DFT results

HfTaWMo (Cmm2), on the lattice of TiTaWMo
functional: r2SCAN
density of electronic states g(E) within roughly 0.2 eV on either side of the Fermi level: 0.876 states/eV per atom
Fermi velocity averaged over the Fermi surface: 4.764 10⁵ m/s
direction-averaged Drude plasma frequency: 7.099 eV
direction-averaged ρλ: 6.647 10⁻¹⁶ Ω m²

SrAu3Ag2 (P6/mmm)
functional: r2SCAN
density of electronic states g(E) within roughly 0.2 eV on either side of the Fermi level: 0.385 states/eV per atom
direction-averaged Drude plasma frequency: 6.054 eV
intraband plasma frequency ωp (E ∥ ab): 5.335 eV
c-axis unscreened plasma energy: 7.282 eV
direction-averaged ρλ: 13.06 10⁻¹⁶ Ω m²
(ρλ)_ab: 15.93 10⁻¹⁶ Ω m²

BaSrCuZn (R3m), on the lattice of BaSrPtZn
functional: HSE12+SOC
density of electronic states g(E) within roughly 0.2 eV on either side of the Fermi level: 0.647 states/eV per atom

BaCoO2 (Cmcm)
functional: PBEsol
density of electronic states g(E) within roughly 0.2 eV on either side of the Fermi level: 0.572 states/eV per atom
degree of spin polarisation around EF: -79.17 %
G_VRH: 41.16 GPa
modulus of elasticity (Hill average): 108.1 GPa
maximum site-projected spin moment: 0.848 μ_B
isotropic Poisson ratio (VRH): 0.314